* Ti4AlGaO2 [P-3m1], 2 + 2 superlattice: SevenNet-0 (machine-learned potential) average volume per atom 13.1 A^3/atom